First-principles data

* rock-salt MgO with 8 Be for Mg in 16 formula units, lowest arrangement found, stress-free, space group P1: r²SCAN+rVV10 (remark: not checked against measurements; the rock-salt cell is probably only metastable; the rock-salt cell is far from its ideal form) mean beryllium–ligand distance 1.608 angstrom, length of the shortest bond to any beryllium atom 1.470 angstrom, effective coordination number (ECN) of beryllium 3.4, max. Be displacement from ideal site 1.23 angstrom, mean magnesium–ligand distance 2.050 angstrom, length of the shortest bond to any magnesium atom 1.930 angstrom